DFT results

## Fe2Cs3Cl9 [R3m]
r2SCAN+rVV10 results
crystallographic density D_x: 3.52 g/cc
energy relative to the most stable decomposition products: -30 meV per atom
E_coh: 3.49 eV per atom

## Ba2FeMoO6 [P4/mmm]
DFT-r2SCAN results
formation energy from the elements: -2.55 eV per atom

## CoBa3O3I2 [P-6m2]
r2SCAN+U results
remark: the magnetic order is undecided
net spin moment: 0.33 μ_B/atom

## sodium manganese trifluoride (NaMnF3) [R3m]
r2SCAN+U results
net spin moment: 0.00 μ_B/atom

## MnV3 [Pm-3n]
DFT-PBE results
net spin moment: 0.00 μ_B/atom

## alphaII-vanadyl phosphate
r2SCAN+rVV10 results
theoretical bandgap energy: 2.33 eV

## thallium calcium bromide (TlCaBr3) [Pnma]
HSE06 with spin-orbit coupling results
HSE06 band-gap energy (SOC included): 4.50 eV
VB-edge spin splitting Δ_v from HSE06: 0.000 meV
HSE06 Rashba coefficient α_R at the VBM: 0.00 eV Å
HSE06 spin splitting at the conduction band minimum: 0.000 meV
Rashba parameter at the conduction band minimum (HSE06): 0.00 eV Å
valley splitting Δ_v of the valence band edge at the HSE06 level: 0.000 meV

## Nb2CrB6 [P6/mmm]
DFT-r2SCAN results
net spin moment: 0.27 μ_B/atom

## zirconium nitride iodide (ZrNI) [P-3m1]
DFT-r2SCAN results
crystallographic density D_x: 5.87 g/cc
energy relative to the most stable decomposition products: 38 meV per atom
E_coh: 5.52 eV per atom
expt.: ZrNI (FeOCl type, Pmmn): density = 5.31 g/cm³ (X-ray density, X-ray powder diffraction)

## Cr3LiO4 [Cmmm]
DFT-HSE06 results
E_g (HSE06): 1.26 eV

## Y2RbTe5 [Fmm2]
r2SCAN+rVV10 results
remark: the magnetic order is undecided
net spin moment: 0.00 μ_B/atom

## GaSiCl3 [P2/m]
r2SCAN+rVV10 results
crystallographic density D_x: 2.48 g/cc
energy relative to the most stable decomposition products: 87 meV per atom
E_coh: 3.40 eV per atom

## cesium tetrabromomanganate(II) (Cs2MnBr4) [Pnma]
r2SCAN+U+rVV10 results
formation energy from the elements: -1.74 eV per atom

## IrHfK2O6 [Fm-3m]
DFT-r2SCAN results
formation energy from the elements: -2.08 eV per atom

## MoMn2NiO6 [R3]
r2SCAN+U results
energy relative to the most stable decomposition products: 60 meV per atom

## AgAsP2S6 [Pc]
DFT-r2SCAN results
crystallographic density D_x: 3.05 g/cc
energy relative to the most stable decomposition products: 54 meV per atom
E_coh: 3.22 eV per atom